Q: What does transition-state theory on rev-vdW-DF2//r²SCAN+rVV10 give for the reaction Ge2H6(g) → GeH3* + GeH3* (dissociative adsorption) at two neighbouring rebonded atoms at a step's foot (bare Ge and bare Ge) on otherwise H-covered Si(001)-2×1 with rebonded SB steps (4.73 nm² cell) (remark: r2SCAN+rVV10 missed its lab check on barriers)?
A: The log10 of the gas-surface reaction rate in s⁻¹ per free site at a reactant gas pressure of 1 Torr and 400 °C is 2.1, the log10 of the gas-surface reaction rate in s⁻¹ per free site at a reactant gas pressure of 1 Torr and 600 °C is 2.1, the log10 of the gas-surface reaction rate in s⁻¹ per free site at a reactant gas pressure of 1 Torr and 800 °C is 2.0, the log10 of the gas-surface reaction rate in s⁻¹ per free site at a reactant gas pressure of 1 Torr and 1000 °C is 2.1, the log10 k (s⁻¹) for barrier crossing from the adsorbed state, 400 °C is 8.3 and the log10 k (s⁻¹) for barrier crossing from the adsorbed state, 600 °C is 9.2.

Q: What does transition-state theory on HSE06-D3(BJ)//r²SCAN+rVV10 with a CCSD(T) cluster correction give for the etch step (*N)2(*NH)Si(CF3) + HCl(g) → (*N)2(*NH)SiCl + CHF3(g) (HCl replacing CF3) on (0001)-oriented β-Si₃N₄ covered by NH₂ and NH species at respective areal densities of 6.0 and 6.0 per nm² (1.50 nm² cell) (remark: r2SCAN+rVV10 missed its lab check on barriers)?
A: The log₁₀[r(1 Torr, 25 °C)/s⁻¹] for reaction from the gas phase (r per free site) is -36.6, the log₁₀[r(1 Torr, 250 °C)/s⁻¹] for reaction from the gas phase (r per free site) is -19.5, the log₁₀[r(1 Torr, 600 °C)/s⁻¹] for reaction from the gas phase (r per free site) is -10.3, the log₁₀ of the surface reaction rate constant k (s⁻¹) from the adsorbed state at 25 °C is -30.7 and the log₁₀ of the surface reaction rate constant k (s⁻¹) from the adsorbed state at 250 °C is -12.4.

Q: What does transition-state theory on ωB97M-V//r²SCAN+rVV10 give for the etch step (*Si)SiF3 + H2O(g) → *SiH + SiF3(OH)(g) (H2O breaking the last Si-Si back bond; once the site has reacted with 2 HF) on Si(111), with one H on each top Si atom (1.15 nm² cell) (remark: r2SCAN+rVV10 missed its lab check on barriers; a lower path may exist)?
A: The log10 of the rate of passing over the activation barrier in s⁻¹ per available site, gas reactant at 1 Torr, 25 °C is -23.1, the log10 of the rate of passing over the activation barrier in s⁻¹ per available site, gas reactant at 1 Torr, 250 °C is -12.2, the log10 of the rate of passing over the activation barrier in s⁻¹ per available site, gas reactant at 1 Torr, 600 °C is -6.3, the log10 k (k in s⁻¹) at 25 °C, starting from the adsorbed state is -17.0 and the log10 k (k in s⁻¹) at 250 °C, starting from the adsorbed state is -5.0.

Task: estimate the transition-state theory on ωB97M-V//r²SCAN+rVV10 result for the reaction Al(CH3)3(g) + H* → Al(CH3)2* + CH4(g) (exchange with a surface group; the molecule's C atom bonds to the surface group's H atom, and the rest of the molecule stays on the surface) at a surface N atom on H-terminated AlN(000-1) (H on three top atoms in four, 1.00 nm² cell) (remark: not checked against measurements).
Answer: log10 of the gas-surface reaction rate in s⁻¹ per free site at a reactant gas pressure of 1 Torr and 1100 °C 2.2, log10 of the gas-surface reaction rate in s⁻¹ per free site at a reactant gas pressure of 1 Torr and 1350 °C 1.8, log10 of the gas-surface reaction rate in s⁻¹ per free site at a reactant gas pressure of 1 Torr and 1600 °C 1.6, log10 k (s⁻¹) for barrier crossing from the adsorbed state, 1100 °C 8.2, log10 k (s⁻¹) for barrier crossing from the adsorbed state, 1350 °C 9.1 and log10 k (s⁻¹) for barrier crossing from the adsorbed state, 1600 °C 9.7